First-principles data

When TaW<sub>2</sub>Ga (space group No. 123) is calculated with r²SCAN, the bulk resistivity at room temperature is 32.1 μΩ-cm. We ran HSE06 on GaAl<sub>2</sub>AsP<sub>2</sub> (space group No. 8) (remark: doubtful: it includes the strain energy of another functional's geometry) and found that its ΔH<sub>f</sub> is -0.62 eV per atom.